First-principles data

Compound  Case  Functional  Result
gas-phase ligand exchange TaCp(CO)4 + AlCl3 → TaCl(CO)4 + AlCpCl2  -  ωB97X-D3(BJ)  bond length r(Ta–C) (reactant 1, reacting bond) 2.39 Å; Mayer bond order of the reacting Ta-C bond in the first reactant 1.89; Hirshfeld atomic charge on tantalum in reactant 1 0.17 e; r(Al-Cl) for the reacting bond of reactant 2 2.07 Å; Mayer bond order (MBO) of the reactive Al–Cl bond in the second reactant 1.27; Hirshfeld partial charge on the Al atom of the second reactant 0.54 e
metathesis reaction Ta(C2H5)(CH3)3Cl + Zn(C2H5)2 → Ta(C2H5)2(CH3)3 + Zn(C2H5)Cl in the gas phase  -  ωB97X-D3(BJ)  d(Ta–C) of the new bond in the first product 2.19 Å; first-product Mayer bond order for the newly created Ta–C bond 0.99; Hirshfeld atomic charge of tantalum in product 1 0.62 e; newly formed Zn–Cl bond distance in product 2 2.11 Å; Mayer bond order of the new Zn-Cl bond in the second product 1.02; Hirshfeld charge at the Zn center of the second product 0.50 e
reaction of Ta(CH3)Cl4 with HCl to form TaCl5 and CH4 in the gas phase  -  ωB97X-D3(BJ)  bond length r(Ta–C) (reactant 1, reacting bond) 2.13 Å; Mayer bond order of the reacting Ta-C bond in the first reactant 1.11; Hirshfeld atomic charge on tantalum in reactant 1 0.63 e; r(H-Cl) for the reacting bond of reactant 2 1.28 Å; Mayer bond order (MBO) of the reactive H–Cl bond in the second reactant 0.99
association complex formed by TaH(CH3)2Cl2 and BH3 in the gas phase before they exchange ligands to yield TaH2(CH3)Cl2 and BH2CH3  spin-zero state  ωB97X-D3(BJ)  scissile Ta–C bond distance 2.16 Å; tantalum-carbon bond order from Mayer analysis for the bond that the reaction breaks 1.13; scissile B–H bond distance 1.26 Å; boron-hydrogen bond order from Mayer analysis for the bond that the reaction breaks 0.61; d(Ta–H) for the bond formed by the reaction 2.03 Å; bond order (Mayer) of the Ta–H bond formed on going from reactants to products 0.32